DFT results

crystal & space group & case & method & result \\
\hline
Fe2Si5 & P4/mmm & -3% biaxial strain in the (001) plane & PET-OMAD-S (machine-learned potential) & energy relative to the unstrained structure 27.36 meV per atom; average of the two in-plane principal stresses (tension taken as positive) -12.09 GPa \\
InAl$_{3}$O$_{6}$ & #8 & (100)-plane biaxial strain: -2.25%, cell clamped out of plane & WC & average electron effective mass 0.36 m0 \\
Hg$_{2}$SeTe & #156 & +1% [11$\bar{2}$0] uniaxial strain & Stillinger-Weber (force field) & energy relative to the unstrained structure 0.434 meV per atom; uniaxial stress (tension positive) 0.474 GPa \\
CuZnS$_{2}$ & #156 & (0001)-plane biaxial strain: +3%, cell clamped out of plane & PBEsol & lowest zone-centre optic mode frequency (negative when imaginary) 71.67 1/cm \\